Calculated properties

an interstitial N2 molecule in amorphous In-Ga-Zn oxide (In:Ga:Zn = 2:1:1), at a site beside a void where it rests at charge 0 as an N2 molecule, with N bonded to no metal, and N bonded to no metal, Fermi level at the conduction band minimum, against N2 gas by HSE06 (relaxed in HSE06) (remark: a learned potential made the glass; not checked against measurements; without dispersion; one site in one model) => formation energy (charge 0) 1.48 eV
BC adsorbed on the Al-terminated Al3Ta(110) surface by r2SCAN+rVV10//rev-vdW-DF2 (remark: the same calculation in rev-vdW-DF2 missed its lab check) => formation energy (against BH3(g), CH4(g) and H2(g)) 1.78 eV
peroxo species hosting self-trapped holes (charge state +2) in amorphous In-Ga-Zn-O (cation composition 1:3:2), localized within a few Å of an O site at the valence band maximum, originally coordinated by one Ga (1.82 Å) and two Zn (1.91, 2.07 Å), Fermi level at the CBM, referenced to the defect-free film by HISS (remark: a learned potential made the glass; not checked against measurements, and a related check on crystals missed; one site in one model) => formation energy (charge +2) 5.05 eV
SiCl on the Co/Si-terminated CoSi(100) surface at an initial Si adatom coverage of 16.2 nm⁻², lateral cell area: 1.17 nm² by optB88-vdW//rev-vdW-DF2 (remark: the same calculation in rev-vdW-DF2 missed its lab check on clean surfaces; the surface itself rearranges; the layer rearranges into a lower form than its reference; an adsorbed state may be short-lived; the layer is metastable) => formation energy (against SiH4(g), HCl(g) and H2(g)) -1.95 eV, change in adsorption energy from the clean surface (positive if weaker) -0.55 eV
interstitial Cl in amorphous In-Zn oxide (In:Zn = 1:5), at a site where it rests at charge -1 as a chloride ion, with Cl bonded to Zn at 2.35 Å, Zn at 2.52 Å, Zn at 2.61 Å, Fermi level at the conduction band minimum, against ½Cl2 by HSE06 (relaxed in HSE06) (remark: a learned potential made the glass; not checked against measurements; one site in one model) => formation energy (charge -1) -0.55 eV
O interstitial in amorphous In-Ga-Zn-O (In:Ga:Zn = 4:1:1), at a site where it rests at charge 0 as a peroxide ion, with O bonded to In at 2.15 Å, In at 2.37 Å, and O bonded to In at 2.15 Å, In at 2.28 Å, In at 2.38 Å, Fermi level at the conduction band minimum, against ½O2 by HISS (remark: a learned potential made the glass; not checked against measurements, and a related check on crystals missed; a single hole may be bound too weakly; one site in one model) => formation energy (charge -1) 0.55 eV
Ni(tmeda)Cl adsorbed on Ni(111), tmeda: tetramethylethylenediamine by optB88-vdW//rev-vdW-DF2 (remark: the same calculation in rev-vdW-DF2 missed its lab check; some starts fell apart, so it may be short-lived) => formation energy (against Ni(s), CH4(g), NH3(g), HCl(g) and H2(g)) 2.85 eV
N on O's site in amorphous Ga-Zn oxide (Ga:Zn = 1:1), at an O site originally bonded to Ga at 1.92 Å, Ga at 1.96 Å, Zn at 2.00 Å, Zn at 2.21 Å, Fermi level at the conduction band minimum, against ½N2 and ½O2 by HISS (remark: a learned potential made the glass; not checked against measurements, and a related check on crystals missed; a single hole may be bound too weakly; one site in one model) => formation energy (charge 0) 5.03 eV
O interstitial in amorphous In-Ga-Zn-O (In:Ga:Zn = 3:1:1), peroxo site (q = 0 geometry), O(1)–In 2.19/2.25 Å, O(2)–Zn 2.05 Å, O(2)–In 2.23 Å, EF = E_CBM, vs. ½O2 by HISS (remark: a learned potential made the glass; not checked against measurements, and a related check on crystals missed; one site in one model) => formation energy (charge 0) 0.73 eV
interstitial oxygen in amorphous indium zinc oxide (In:Zn = 5:1), mean over sites, EF = Ec, versus ½O2 by DD-PBE0 (remark: a learned potential made the glass; not checked against measurements, and a related check on crystals missed) => formation energy (charge 0) 0.67 eV, formation energy (charge -2) -0.74 eV
F_O defect in a-In-Ga-Zn-O with a cation ratio of In:Ga:Zn = 2:1:3, in place of an O atom that was bonded to Zn at 1.85 and 2.10 Å and In at 2.15 Å, Fermi level at the bottom of the conduction band, with 1/2 F2 and 1/2 O2 as references by DD-PBE0 (remark: a learned potential made the glass; not checked against measurements; one site in one model) => formation energy (charge +1) -1.62 eV
a-InGaZnO4:O_i, at a site where it rests at charge 0 as a peroxide ion, with O bonded to Ga at 1.86 Å, and O bonded to Zn at 2.01 Å, In at 2.15 Å, Fermi level at the conduction band minimum, against ½O2 by DD-PBE0 (remark: a learned potential made the glass; not checked against measurements, and a related check on crystals missed; a single hole may be bound too weakly; one site in one model) => formation energy (charge -1) -0.12 eV
H interstitial near the interfaces of a ZrO2/SiO2/Si(001) gate stack, 1.0 Å into the Si from interface 1, the upper (001) face of Si against SiO2, bonded to 2 Si at charge +1, bonded to 1 Zr at charge -1, Fermi level at the VBM of Si, against H2 molecules by HISS (remark: one site in one model; not checked against measurements) => formation energy (charge +1) 0.33 eV
O-site N in amorphous In-Ga mixed oxide ([In]:[Ga] = 3:1), n-type limit (EF at the CBM), chemical potentials set by ½N2 and ½O2, original first shell of the O site: Ga at 1.85 Å, In at 2.17, 2.31 and 2.32 Å by HISS (remark: a learned potential made the glass; not checked against measurements, and a related check on crystals missed; one site in one model; includes a lasting rearrangement of the glass) => formation energy (charge +1) 5.54 eV
substitutional chlorine impurity (Cl_O) in amorphous In2O3, relative to half a molecule each of Cl2 and O2, electron chemical potential at the CBM, O site originally bonded to In at 2.09, 2.14 and 2.17 Å by HSE06 (remark: a learned potential made the glass; not checked against measurements; one site in one model) => formation energy (charge +1) 0.45 eV
SiBrCl2 adsorbate on the silicon-terminated (112) face of tetragonal-phase WSi2 by rev-vdW-DF2 (remark: this method missed its lab check; some starts fell apart, so it may be short-lived) => formation energy (against HCl(g), SiH4(g), HBr(g) and H2(g)) -3.57 eV